Calculated properties

Q: What does r2SCAN meta-GGA give for Re at the Σ3 symmetric tilt boundary with (111) boundary plane and [1-10] tilt axis in fcc Cu (solute coverage of one atom per 0.66 nm²) (remark: this method missed its lab check)?
A: The E_seg,min (from a bulk Cu substitutional site, negative if bound) is 0.00 eV.